With DFT (r2SCAN), we obtain for an O atom (bonded to 1 Ga and 2 Zn; 2.67 Å from the defect) at interstitial H (charge -1; as H on metal; nearest metals Zn at 1.6 Å, Ga at 2.4 Å, Zn at 2.8 Å, Zn at 2.9 Å and Zn at 3.0 Å) in amorphous indium gallium zinc oxide with an atomic ratio of In:Ga:Zn = 1:3:6 (remark: not checked against measurements; a learned potential made the glass; usually not the lowest form at this charge; without the cell's charged background, about 0.2 eV higher per unit of positive charge; with the core hole its sign may differ) an initial-state ΔBE(O 1s) vs. the O mean in the defect-free film of 0.01 eV and an initial-state oxygen 1s core-electron binding energy minus that of the same atom without the defect of -0.05 eV.
With DFT (r2SCAN), we obtain for wurtzite GaN with O on 6.25% of the anion sites and compensating vacancies on 2.08% of the cation sites (stress-free, Ga47N45O3 cell) (remark: not checked against measurements) a kt² of 1.4 %.
Calculations on a Cl atom (bonded to Mo) of intact adsorbed MoCl5 on uncovered (110) face of molybdenum (adsorbed at a surface density of 0.89 × 10¹⁴ per cm²) with r2SCAN on r2SCAN+rVV10 geometries (remark: may be in another magnetic state; at best metastable, as a reacted form is lower) yield an atoms-in-molecules (AIM) charge on Cl in the ground state of -0.57 e.
Calculations on Ni on Si's site in diamond cubic Si (Fd-3m) (charge +1, spin 1/2, about C3v symmetry, nucleus: Si with 4 Si at 2.35 to 2.37 Å, 3.92 Å from the atom with the most spin, mean of 3 alike) with r2SCAN on HSE06 geometries (remark: sensitive to the k-mesh) yield a spin density integrated over the atom's Voronoi cell of 0.034 electrons.
Calculations on an O atom (bonded to 1 Ga and 3 Zn; 3.56 Å from the defect) at interstitial H (charge +1; as a hydroxyl; nearest metals Zn at 2.5 Å, Zn at 2.7 Å, Zn at 2.8 Å, Ga at 2.8 Å and Ga at 3.1 Å) in amorphous Ga-Zn oxide (Ga:Zn = 1:2) with HSE06 on r2SCAN geometries (remark: such values missed their lab check; a learned potential made the glass; includes a lasting rearrangement of the glass) yield a C_Q (e²qQ/h) of ¹⁷O of 2.21 MHz.
With rev-vdW-DF2, we obtain for CH₃N(CH)CH₂CN(CH₃)CH₃* + O* → CH₃N(C)CH₂CN(CH₃)CH₃* + OH* on Ni(111) (remark: not checked against measurements) a reaction energy with each species adsorbed separately of -0.28 eV.
Calculations on an F atom (in F6Mo; bonded to Mo, and to Zn of the surface) of reacted MoF6 (turned into F6MoO (with O from the slab, on In and Zn)) on amorphous InGaZnO₄ with a surface OH density of 6.9 nm⁻² (adsorbed at a surface density of 0.86 × 10¹⁴ per cm²) with r2SCAN+rVV10 (remark: one small patch, and a learned potential made the glass; the surface is metastable, as it has a lower form; other products may be lower) yield a F-Mo bond distance of 2.07 Å, a d(F–Zn_surf) of 2.06 Å and a vertical position with respect to the top non-H surface atom prior to adsorption of 0.1 Å.
Calculations on the aqueous cleavage of the Nb-N bond of NbO(OH)2-NHNbO(OH)2 (a cluster model of the oxidised surface of a nitride of Nb) by acid hydrolysis with H3O⁺ (3 further explicit waters, etchant at 1 mol/L, hydrolysis) with LC-ωPBE-D3(BJ)/SMD//B3LYP-D4 (remark: this method missed its lab check; no saddle was found, so a constrained structure stands in for it; includes the metal's uptake of water; the metal may hold too few waters; forms with a further bridge, which can be much lower, were left out) yield a transition-state Gibbs energy with respect to the separated reactants (Nb–N scission, 25 °C) of -33.9 kJ/mol.
With DFT (r2SCAN), we obtain for an aluminum-on-palladium antisite defect in trigonal Pd₂Al₃ (P3̄m1, #164) a defect relaxation volume (135-site supercell) of 4.7 Å3 and a Bader net charge of the aluminum atom in the antisite defect of 0.06 e.
With HISS, we obtain for an In dangling bond (backed by two As and one O) near the interface of HfO2 on In-terminated InAs(001) (0.3 Å into the InAs from interface 1, the upper cation-terminated (001) face of InAs against HfO2, total charge +1, reaction: In-H + H in a bond of the channel → bare In + H2) (remark: one path at one site in one model; the bonds that change differ from those named; not checked against measurements) a forward barrier height of 0.93 eV, a reverse activation energy of 0.91 eV and a total-energy change from initial to final state of 0.02 eV.
Calculations on an O vacancy near the interface of amorphous Al₂O₃ on the (001) surface of bixbyite In₂O₃ (2.4 Å into the bixbyite In2O3 from interface 1, at a site bonded to 4 In) with TASK (remark: one site in one model; the same calculation in HSE06 missed its lab check) yield a +2/0 ionization level above the VBM of bixbyite In₂O₃ of 2.07 eV.
With DFT (r2SCAN), we obtain for Cl replacing Ti at the coherent interface between C54-TiSi₂(001) and O-terminated α-quartz SiO₂(0001) (most stable site, one solute atom per 0.59 nm², matched at 1:1 surface cells, rotated by 0.1°, SiO2 strained by -2.9% and -3.4%, with a the shortest axis and c the longest) (remark: an idealized interface, with no sites tried inside the SiO2; may not be fully relaxed) a nearest Si neighbour distance from the Cl solute of 2.15 Å, a nearest O neighbour distance from the Cl solute of 2.68 Å and a Voronoi cell volume of the Cl solute of 19.1 Å3.
With ωB97M-V//r2SCAN+rVV10, we obtain for the reaction [C4H12NSi]* + Ru(tmm)(CO)3 → [C4H12NSi]Ru(tmm)(CO)2* + CO (Ru(tmm)(CO)3 = tricarbonyl(trimethylenemethane)ruthenium) at a full inhibitor layer of bis(dimethylamino)dimethylsilane (bound by SiMe2(NMe2)2 + H* → SiC4H12N* + C2H7N; 2.0 per nm²), less one molecule per cell, on amorphous TiO2 with 4.1 OH per nm² (1.46 nm² cell) (remark: not checked against measurements; one patch of a glass that a learned potential made) an energy change of reaction from isolated reactants to adsorbed products of 0.67 eV and a ΔE_rxn (separated reactants → separated products) of 0.95 eV.
Calculations on zinc at the cerium position in cubic ceria with DD-RSH-CAM yield a nearest-neighbor Zn-O distance (charge state +1) of 2.02 Å, a Zn dopant offset from the lattice site at q = +1 of 0.77 Å, a nearest-neighbor Zn-O distance (charge state 0) of 2.03 Å, a Zn dopant offset from the lattice site at q = 0 of 0.58 Å, a nearest-neighbor Zn-O distance (charge state -2) of 2.07 Å and a Zn dopant offset from the lattice site at q = -2 of 0.67 Å.
Calculations on 1T-ZrS₂ monolayer, free-standing, with adjacent upper-face and lower-face S vacancies at minimum separation and one Na atom with r2SCAN+rVV10 (remark: this method missed its lab check; the empty opening is metastable; a site away from the opening is lower) yield a binding energy at the most stable site, relative to the free atom (positive = bound) of 2.42 eV, an energy at the most stable site relative to bulk Na of -1.29 eV and a relative energy of the deepest site (zero: adatom on pristine sheet) of 0.20 eV.
With r2SCAN+rVV10, we obtain for monoclinic (P21/c) ZrO₂ with Y on 3.12% and Sc on 3.12% of cation sites and compensating vacancies on 1.56% of O sites (zero external stress, random alloy modelled by one Zr₃₀YScO₆₃ SQS) (remark: not checked against measurements) a bulk modulus (Voigt–Reuss–Hill average) of 171 GPa and a Hill average of the shear modulus, μH of 90 GPa.